crystal	symmetry	theory	E_form [eV/atom]
Ba2LaYPd4	Pm	DFT (r2SCAN)	-0.72
orthorhombic GaAlTe2	Cmc21	r²SCAN+rVV10	-0.43
tetragonal TiWO2(PO4)2	P4/n	r²SCAN+U+rVV10	-2.57
trigonal RbNaCa2I6	P-31m	r²SCAN+rVV10	-1.73
hexagonal Sc2TaC2Br	P63/mmc	DFT (r2SCAN)	-1.05
tetragonal TlGa8Al7As16	I-42m	hybrid DFT (HSE06)	-0.48
rhombohedral silver tantalate	R-3c	r²SCANh	-2.25
monoclinic SbAsSeS2	P21/c	r²SCAN+D4	-0.21
VOsBe2	I4/mmm	DFT (r2SCAN)	-0.15
cubic Y2Ni2O7	Fd-3m	r²SCAN+U	-2.21
hexagonal KBaScSiO5	P63/mmc	DFT (r2SCAN)	-3.15
triclinic LaBi10AuTa4O28	P1	DFT (r2SCAN)	-1.97